Calculated properties

HgPb2S5Sn2 [Cm, No. 8], +0.5% (001) biaxial strain
functional: PBEsol
hole effective mass (harmonic mean over directions): 0.237 m₀
energy difference ΔE with respect to the unstrained lattice: 0.220 meV atom⁻¹
avg. in-plane stress (+ = tension): 0.325 GPa

C12H14N4O2 [P21/c, No. 14], at a pressure of 4.5 GPa
functional: HLE16
remark: doubtful
hole effective mass (harmonic mean over directions): 8.023 m₀

SeYb [Pm-3m, No. 221], fixed PuSe cell
functional: optB86b-vdW
remark: without LO-TO splitting
highest optical phonon frequency at Γ: 90 1/cm

Fr3KBrCl3 [Amm2]
functional: r2SCAN
atomic volume: 43.4 Å³ per atom

Cl4H2Sn2 [P21/c, No. 14], at a pressure of 1 GPa
functional: GLLB-SC
theoretical minimum direct energy gap: 5.009 eV

Co6Ir [R-3m, No. 166]
functional: SevenNet-l3i5 (machine-learned potential)
Hill-averaged shear modulus G_H: 89.28 GPa
Hill-averaged Young's modulus: 234.2 GPa
c11: 413.4 GPa
c12: 191.4 GPa
c13: 87.31 GPa
c33: 341.5 GPa

CrMn3P4 [Pm, No. 6]
functional: r2SCAN
density of electronic states g(E) within roughly 0.2 eV on either side of the Fermi level: 0.352 states/eV per atom
spin polarization near the Fermi level: -18.42 %
largest single-site spin moment (m_max): 2.137 μB

ScSiIO6 [P312]
functional: mBJ
conduction-band effective mass: 0.78 m₀

NbVTi2O8 [C222], on the lattice of NbWTi2O8
functional: r2SCAN
mean distance to the closest neighbouring atom: 1.940 Å
⟨d⟩ from the V site to its 6 NNs: 1.989 Å

Li14N6O3P2 [P-3, No. 147], +2.4% (0001) biaxial strain
functional: r2SCAN
out-of-plane strain ε_⊥ for the (0001) orientation: -1.316 %

FeLa2LiO6 [R-3, No. 148], -3% (11-20) biaxial strain
functional: MACE-MPA-0 (machine-learned potential)
remark: not the ground state
energy difference ΔE with respect to the unstrained lattice: 14.26 meV atom⁻¹
avg. in-plane stress (+ = tension): -6.785 GPa

Ir3Co4Pt [P4mm]
functional: LDA
net magnetic moment μ: 0.63 Bohr magnetons per atom